{"formula": "BaSi4O9", "sg": "P321, #150", "case": "Fe_{i} center", "xc": "r2SCAN, against HSE06's band edges", "defect's donor level, below the conduction-band bottom [eV]": 1.04, "defect's acceptor level, above the valence-band top [eV]": 5.55, "defect's deepest level, from the nearer band edge [eV]": 3.01}
{"formula": "Ac3InS6", "sg": "Cmc21", "xc": "r2SCAN+rVV10", "bulk modulus [GPa]": 58}